DFT results

| compound | symmetry | functional | result |
|---|---|---|---|
| SrAs2S4 | #1 | r2SCAN+rVV10 | maximum phonon frequency 432 cm-1; zone-center wavenumber νLO of the highest longitudinal mode 431 cm-1; average phonon frequency ⟨ω⟩ 186 cm-1; Debye temperature from the mean phonon frequency 357 K; largest gap in the vibrational density of states (VDOS) 33 cm-1; zero-point energy correction 34.6 meV/atom |
| CoNiSi4 | #166 | r²SCAN | maximum phonon frequency 437 cm-1; average phonon frequency ⟨ω⟩ 301 cm-1; Debye temperature from the mean phonon frequency 578 K; largest gap in the vibrational density of states (VDOS) 0 cm-1; zero-point energy correction 56.0 meV/atom; specific heat capacity at constant volume cV (T = 298 K) 0.542 kJ/(kg K) |